Calculated properties

compound, case, functional, remark, IR intensity per cell from the dynamic dipole normal to the surface [km/mol]
"hydroxylated α-cristobalite SiO2(101) (single silanols, 4.9 OH/nm²)", "band of the C-C stretch of CH2 bonded to two C (mixed with the bend of CH bonded to two C and Ru; one mode per cell) at the reacting site after the step Ru(chd)(CO)3 → Ru(chd)(CO)2* + CO (chd = 1,3-cyclohexadiene), lateral cell size 1.6 nm²", r2SCAN+rVV10, not checked against measurements; the product may have lower forms, 0.2
(0001)-oriented hexagonal La2O3 with a hydroxylated surface (OH coverage: 10.0 nm⁻²), "band of the antisymmetric La-O stretch of O bonded to Hf and three La (mixed with the Hf-O stretch of OH bonded to Hf and two La; skeletal bend at La bonded to eight O; one mode per cell) at the reacting site before the step O-HfCl3* + H2O → O-HfCl2(OH)* + HCl (earlier: HfCl4 binds at O-H and loses Cl as HCl), lateral cell size 1.2 nm²", rev-vdW-DF2, not checked against measurements; one of several forms of this termination, 0.2